DFT results

monoclinic CaNiO$_{6}$SrW (Pc, monoclinic) by r²SCAN+U and HSE06 => ε$_{∞}$ 4.37, ε$_{0}$ − ε$_{∞}$ 14.5, n 2.09, Δn 0.012, reflectance in the transparent region below the gap 0.124, electronic part of the polarisability (α$_{el}$) 15.1 Å³ per formula unit
FeP3O9 (Cc) by r²SCAN+U and HSE06 => ε$_{∞}$ 2.82, ε$_{0}$ − ε$_{∞}$ 4.16, n 1.68, Δn 0.019, reflectance in the transparent region below the gap 0.064, electronic part of the polarisability (α$_{el}$) 14.4 Å³ per formula unit
Na3As-type rubidium antimonide by r²SCAN and r²SCAN+rVV10 => ε$_{∞}$ 6.18, ε$_{0}$ − ε$_{∞}$ 5.76, n 2.49, Δn 0.173, reflectance in the transparent region below the gap 0.182, electronic part of the polarisability (α$_{el}$) 29.0 Å³ per formula unit
12R-Rb2LiFeF6 (R-3m) by r²SCAN+U and HSE06 => ε$_{∞}$ 2.22, ε$_{0}$ − ε$_{∞}$ 5.70, n 1.49, Δn 0.003, reflectance in the transparent region below the gap 0.039, electronic part of the polarisability (α$_{el}$) 9.81 Å³ per formula unit
triclinic Cs$_{2}$LiNbS$_{4}$ (P$\bar{1}$, triclinic) by r²SCAN and r²SCAN+rVV10 => ε$_{∞}$ 3.80, ε$_{0}$ − ε$_{∞}$ 3.28, n 1.95, Δn 0.044, reflectance in the transparent region below the gap 0.103, electronic part of the polarisability (α$_{el}$) 28.0 Å³ per formula unit
tetragonal C$_{24}$H$_{20}$BCs (cesium tetraphenylborate) (I$\bar{4}$2m, tetragonal) by r²SCAN and r²SCAN+rVV10 => ε$_{∞}$ 2.69, ε$_{0}$ − ε$_{∞}$ 0.22, n 1.64, Δn 0.018, reflectance in the transparent region below the gap 0.059, electronic part of the polarisability (α$_{el}$) 43.4 Å³ per formula unit
orthorhombic BaKMnO$_{4}$ (Pnma, orthorhombic) by r²SCAN+U and HSE06 => ε$_{∞}$ 3.30, ε$_{0}$ − ε$_{∞}$ 9.35, n 1.82, Δn 0.052, reflectance in the transparent region below the gap 0.084, electronic part of the polarisability (α$_{el}$) 12.0 Å³ per formula unit
monoclinic PbSeO$_{4}$ (lead selenate) (P2$_{1}$/c, monoclinic) by HSE06 => ε$_{∞}$ 3.63, n 1.91, Δn 0.063, reflectance in the transparent region below the gap 0.097, electronic part of the polarisability (α$_{el}$) 10.1 Å³ per formula unit; vs experimental value: refractive index 1.98 (at 589 nm, greatest principal value)
orthorhombic H$_{2}$KO$_{6}$P$_{2}$V (Cmc2$_{1}$, orthorhombic) by HSE06 => ε$_{∞}$ 2.73, n 1.65, Δn 0.142, reflectance in the transparent region below the gap 0.061, electronic part of the polarisability (α$_{el}$) 13.2 Å³ per formula unit
BaCu2SnSeS3 (P1) by HSE06 => ε$_{∞}$ 6.05, n 2.46, Δn 0.375, reflectance in the transparent region below the gap 0.178, electronic part of the polarisability (α$_{el}$) 29.0 Å³ per formula unit
rhombohedral As$_{2}$SeTe$_{2}$ (R$\bar{3}$m, rhombohedral) by r²SCAN and r²SCAN+rVV10 => ε$_{∞}$ 34.0, ε$_{0}$ − ε$_{∞}$ 185, n 5.83, Δn 2.070, reflectance in the transparent region below the gap 0.500, electronic part of the polarisability (α$_{el}$) 29.2 Å³ per formula unit
BaAgInTe3 (P21/m) by r²SCAN and r²SCAN+rVV10 => ε$_{∞}$ 7.99, ε$_{0}$ − ε$_{∞}$ 5.22, n 2.83, Δn 0.174, reflectance in the transparent region below the gap 0.228, electronic part of the polarisability (α$_{el}$) 35.3 Å³ per formula unit